| Compound | Symmetry | System | Method | Result |
|---|---|---|---|---|
| ordered Mg0.8Zn0.2O | I4/m | +2% (001) biaxial strain, out-of-plane dimension fixed | PBEsol | avg. NN distance rNN 2.110 Å; shortest Zn–X distance (X in the first shell) 2.110 Å; longest Zn–neighbour distance in the first coordination sphere 2.186 Å |
| thallium chloride | Fm-3m | +2.25% shear, axes [110] and [001] | PBE | avg. NN distance rNN 3.261 Å; shortest Cl–X distance (X in the first shell) 3.261 Å; longest Cl–neighbour distance in the first coordination sphere 3.261 Å |
| In2GaP3 | Imm2 | constrained to the In2GaAs3 lattice | PBEsol | avg. NN distance rNN 2.511 Å; average nearest-neighbor distance at the 4-coordinate P site 2.577 Å |
| GeCr2SiTe6 | R3 | +2.25% shear, axes [1-100] and [11-20] | rVV10 | avg. NN distance rNN 2.595 Å; shortest Ge–X distance (X in the first shell) 2.369 Å; longest Ge–neighbour distance in the first coordination sphere 2.663 Å |
| yttrium pyrogermanate | C2/m | constrained to the Y2Si2O7 lattice | PBEsol | avg. NN distance rNN 1.810 Å; average nearest-neighbor distance at the 4-coordinate Ge site 1.732 Å |
| BaGa2H2 | P-3m1 | under uniaxial strain of +3% in the [0001] direction, other dimensions fixed | r2SCAN | avg. NN distance rNN 1.886 Å; shortest Ba–X distance (X in the first shell) 2.701 Å; longest Ba–neighbour distance in the first coordination sphere 2.701 Å |
| Li2TaAsO6 | P4/m | constrained to the Li2TaNbO6 lattice | PBE | avg. NN distance rNN 2.035 Å; average nearest-neighbor distance at the 6-coordinate As site 1.921 Å |
| TaMoS2Se2 | - | sheet | PBEsol | avg. NN distance rNN 2.468 Å; z_max − z_min of the atomic positions 3.486 Å; unit-cell parameter a 3.267 Å; b-axis lattice constant 5.658 Å; average nearest-neighbor distance at the 6-coordinate Mo site 2.463 Å |
| MnPtS4 | P2/m | constrained to the TiPtS4 lattice | rev-vdW-DF2 | avg. NN distance rNN 2.349 Å; average nearest-neighbor distance at the 6-coordinate Mn site 2.350 Å |
| CaTiAsBr | Pmm2 | constrained to the CaTiAsI lattice | PBEsol | avg. NN distance rNN 2.653 Å; average nearest-neighbor distance at the 4-coordinate Br site 2.840 Å |
| ordered ReS0.5Se1.5 | P-6m2 | constrained to the W2SSe3 lattice | PBE+D3(BJ) | avg. NN distance rNN 2.488 Å; average nearest-neighbor distance at the 6-coordinate Re site 2.505 Å |
| Pt5NiGe2Si2 | Cm | -3% (001) biaxial strain, out-of-plane dimension fixed | LDA | avg. NN distance rNN 2.385 Å; shortest Ni–X distance (X in the first shell) 2.332 Å; longest Ni–neighbour distance in the first coordination sphere 2.674 Å |
| ordered AlP0.8As0.2 | Imm2 | under uniaxial strain of -3% in the [100] direction, other dimensions fixed | PBEsol | avg. NN distance rNN 2.351 Å; shortest As–X distance (X in the first shell) 2.404 Å; longest As–neighbour distance in the first coordination sphere 2.432 Å |
| ordered As2Se1.5S1.5 | - | 2D form, +4% uniaxial strain along the shortest lattice vector, other dimensions fixed | PBEsol | avg. NN distance rNN 2.316 Å; z_max − z_min of the atomic positions 2.775 Å; shortest Se–X distance (X in the first shell) 2.393 Å; longest Se–neighbour distance in the first coordination sphere 2.452 Å |
| WSi3O8 | C2 | under uniaxial strain of +2% in the [001] direction, other dimensions fixed | PBEsol | avg. NN distance rNN 1.645 Å; shortest W–X distance (X in the first shell) 1.873 Å; longest W–neighbour distance in the first coordination sphere 1.875 Å |
| Sr2HfPbO6 | I4/m | on the lattice of Sr2HfRuO6 | r2SCAN | avg. NN distance rNN 2.109 Å; average nearest-neighbor distance at the 6-coordinate Pb site 2.087 Å |
| SnGaSbSe4 | - | sheet | PBE | avg. NN distance rNN 2.792 Å; z_max − z_min of the atomic positions 10.06 Å; unit-cell parameter a 4.002 Å; average nearest-neighbor distance at the 6-coordinate Ga site 2.741 Å |
| zinc metastannate | R32 | +2% (0001) biaxial strain, out-of-plane dimension fixed | PBEsol | avg. NN distance rNN 2.060 Å; shortest Sn–X distance (X in the first shell) 2.062 Å; longest Sn–neighbour distance in the first coordination sphere 2.163 Å |
| Li4Co3OF8 | Cm | +2% (100) biaxial strain, out-of-plane dimension fixed | r2SCAN | avg. NN distance rNN 2.021 Å; shortest F–X distance (X in the first shell) 1.961 Å; longest F–neighbour distance in the first coordination sphere 2.244 Å |
| TaTiC2 | R-3m | constrained to the WTiC2 lattice | PBE | avg. NN distance rNN 2.167 Å; average nearest-neighbor distance at the 6-coordinate Ta site 2.191 Å |
| ordered W0.5Mo0.5N | Pmm2 | under uniaxial strain of +1.5% in the [100] direction, other dimensions fixed | r2SCAN | avg. NN distance rNN 2.178 Å; shortest W–X distance (X in the first shell) 2.156 Å; longest W–neighbour distance in the first coordination sphere 2.205 Å |
| Ti3Mo3C2N4 | P-3m1 | +3.6% shear strain between [11-20] and [1-100] | r2SCAN | avg. NN distance rNN 2.151 Å; shortest N–X distance (X in the first shell) 2.157 Å; longest N–neighbour distance in the first coordination sphere 2.206 Å |
| K2PbSnBr6 | P4/mmm | constrained to the K2PbSnI6 lattice | PBE | avg. NN distance rNN 3.332 Å; average nearest-neighbor distance at the 2-coordinate Br site 3.162 Å |
| ordered Mg0.75Zn0.25O | Pm-3m | +3.6% shear, axes [001] and [110] | PBE | avg. NN distance rNN 2.137 Å; shortest Mg–X distance (X in the first shell) 2.137 Å; longest Mg–neighbour distance in the first coordination sphere 2.137 Å |